Calculated properties

Compound; Space group; Theory; Remark; Enthalpy of formation [eV atom⁻¹]
tetragonal Fr₂AgBiBr₅Cl; I4mm; r2SCAN; -; -1.43
hexagonal ordered ZrSe₁.₅Te₀.₅; P6̄m2; rMS-RPBEl; doubtful: it includes the strain energy of another functional's geometry; -1.07
tetragonal Zr₂Ta₂Rh; I4/mmm; r2SCAN; -; -0.33
cubic K₂HfRuO₆; Fm3̄m; r2SCAN; doubtful: the cells may be in different spin or electronic states, so their differences needn't come from the stated change; -2.13